Simulation summary

## W3Mo [P4/mmm]
PBEsol results
resistivity times mean free path, ρλ (in the basal plane): 7.715 10⁻¹⁶ Ω m²
resistivity times mean free path, ρλ (along c): 7.640 10⁻¹⁶ Ω m²
Poisson's ratio (Hill average): 0.295
longitudinal speed of sound in a polycrystal: 5.448 km/s
transverse speed of sound in a polycrystal: 2.940 km/s
elastic Debye temperature: 391.0 K

## MoGeC₂ [R3m], constrained to the MoSiC₂ lattice
r2SCAN results
resistivity times mean free path, ρλ (in the basal plane): 15.00 10⁻¹⁶ Ω m²
resistivity times mean free path, ρλ (along c): 56.77 10⁻¹⁶ Ω m²

## TaVWC₂ [R3m]
PBEsol results
resistivity times mean free path, ρλ (in the basal plane): 8.903 10⁻¹⁶ Ω m²
resistivity times mean free path, ρλ (along c): 6.447 10⁻¹⁶ Ω m²
Poisson's ratio (Hill average): 0.280
longitudinal speed of sound in a polycrystal: 6.275 km/s
transverse speed of sound in a polycrystal: 3.470 km/s
elastic Debye temperature: 513.6 K

## AlB2-type YB₂
r2SCAN results
resistivity times mean free path, ρλ (in the basal plane): 11.23 10⁻¹⁶ Ω m²
resistivity times mean free path, ρλ (along c): 15.04 10⁻¹⁶ Ω m²